Simulation summary

MgZn₂SSe₂ (I4̄m2, no. 119), neutral vacant S site, 54-atom cell | HSE | mean outward shift of the defect site's first shell of neighbours -0.144 Å | largest shift of a host atom 0.636 Å
Pt₆AgIn (P4/mmm, no. 123), neutral vacant In site, 32-atom cell | r²SCAN | mean outward shift of the defect site's first shell of neighbours -0.071 Å | largest shift of a host atom 0.085 Å
K3Ta2PbO9 (P-3m1), neutral O vacancy (next to 2 Ta), 30-atom cell | r²SCAN | mean outward shift of the defect site's first shell of neighbours 0.253 Å | largest shift of a host atom 0.253 Å
PdNi₂Ag₃In₉ (P3m1, no. 156), neutral vacant In site (next to 3 Ag, 6 In, 1 Ni and 1 Pd), 45-atom cell | r²SCAN | mean outward shift of the defect site's first shell of neighbours -0.242 Å | largest shift of a host atom 1.040 Å